Calculated properties

formula, system, method, remark, net growth per cycle of scandium at a deposition temperature of 400 °C [atoms/nm²]
"thermal ALD of ScSi on Sc/Si-terminated ScSi(010) (axes c < a < b) from Sc(N(CH3)2)3, then SiHCl3, then H2", "doses: 10 Pa for 2 s then 100 Pa for 10 s then 100 Pa for 10 s, with 5 s purges", a mean-field microkinetic model on RPBE//rev-vdW-DF2 (worse than guessing on published processes), "this model missed its lab check; the model has no silicide that is richer in Si; growth from the precursor alone may be false; the model has no sink for the precursor's carbon, so any that stays limits growth; some by-products' volatility is assumed; self-limited growth, with solid C favoured", 0.77